1. Si(OEt)4 adsorbed on GaN(0001), with OH on three in four of the top Ga atoms and H2O on the rest, molecular adsorbate, areal density 0.95 nm⁻²: r2SCAN+rVV10 (remark: the slab has an unscreened polarization field; the surface is metastable, as it has a lower form) shortest hydrogen bond (O-H···O, from the surface's H to the acceptor) 1.67 Å, largest change in Si-O bond length on adsorption 0.022 Å, largest change in C-O bond length on adsorption 0.022 Å